r²SCAN gives KCu3O2 (P-3m1) a harmonic mean of the directional hole effective masses of 0.841 m0.